Computed values

Ba3Sr6Zn (P-3m1) | r²SCAN | cell volume per atom: 56.4 A^3/atom
TaC2H6TeCl5 (Cmc21) | r²SCAN+rVV10 | closest C–H contact distance: 1.09 Å | closest C–Te contact distance: 2.13 Å | closest Ta–Cl contact distance: 2.31 Å